Calculated properties

| compound | symmetry | functional | result |
|---|---|---|---|
| orthorhombic Ag1 F5 Se1 | Pnma | r2SCAN+SOC | energy separation of the spin-split valence bands 0.00 meV; valence-band spin-splitting coefficient α 0.00 eV Å; spin-splitting energy ΔE (CB) 0.00 meV; spin-splitting coefficient α_CB 0.00 eV Å |
| tetragonal F2 Mn1 Sr2 Te2 | P-4m2 | DFT-r2SCAN | atomic volume 24.6 Å3/atom |
| rhombohedral yttrium fluoroselenide | R-3m | DFT-r2SCAN | average QTAIM charge of Y 2.14 e; average QTAIM charge of Se -1.32 e; average QTAIM charge of F -0.83 e |
| hexagonal Co3 Ni2 S8 | P6_3mc | DFT-r2SCAN | minimum Ni–S interatomic distance 2.12 Å; minimum Co–S interatomic distance 2.21 Å |
| orthorhombic B3 F1 Mg5 O9 | Pnma | DFT-r2SCAN | K/μ 1.58; longitudinal acoustic velocity 8.86 km/s; transverse speed of sound 5.20 km/s; mean acoustic wave velocity 5.76 km/s; Debye temperature (Θ_D) 814 K; minimum phonon thermal conductivity 2.4 W/m·K |
| monoclinic Ag1 Br6 K1 Y1 | C2 | r2SCAN+rVV10 | largest on-site spin moment (sphere-integrated) 0.32 μ_B |
| hexagonal C1 Fe1 Hf1 | P-62m | DFT-r2SCAN | minimum Fe–C interatomic distance 2.14 Å; minimum Hf–C interatomic distance 2.42 Å |
| rhombohedral B12 Br1 Fr3 H12 | R-3m | DFT-r2SCAN | mean Fr Bader volume 43.1 Å3; mean B Bader volume 6.8 Å3; mean H Bader volume 11.5 Å3; mean Br Bader volume 44.8 Å3 |
| tetragonal Co1 La1 Ni1 Si2 | I-4m2 | DFT-r2SCAN | Co quadrupolar coupling magnitude 35.6 MHz; highest NQR transition frequency for Co 7.62 MHz; electric field gradient V_zz at Ni -2.81 ×10²¹ V/m²; η_Q(Ni) 0.00; Ni quadrupolar coupling magnitude 11.0 MHz; highest NQR transition frequency for Ni 5.50 MHz |
| tetragonal Ac1 Au2 In2 | I4/mmm | DFT-r2SCAN | formation enthalpy -0.73 eV atom⁻¹ |
| Li2NiCo(PO4)2 | P21/m | r2SCAN+U | atomic volume 10.0 Å3/atom |
| orthorhombic F11 Sr1 Te2 | Ibam | DFT-r2SCAN | density 3.78 g cm⁻³ |
| cubic B12 Ba2 H12 | Fm-3 | DFT-r2SCAN | atomic volume 11.0 Å3/atom |
| monoclinic Bi1 Ce1 S4 Tl2 | P2/m | r2SCAN+rVV10 | formation energy relative to the convex hull 2 meV atom⁻¹; cohesive energy per atom 4.08 eV atom⁻¹; density 6.70 g cm⁻³; ΔH_f (incl. SOC) -1.009 eV atom⁻¹ |
| tetragonal Br6 Cs2 K1 Sn1 | I4/m | r2SCAN+rVV10 | ΔE to next VB (same spin) 1.79 eV |
| orthorhombic B2 Ni3 Ta2 | Cmmm | DFT-r2SCAN | spectral width of the indefinite-permittivity range 0.00 eV; average interband ε₂ between 800 and 2500 nm 45 |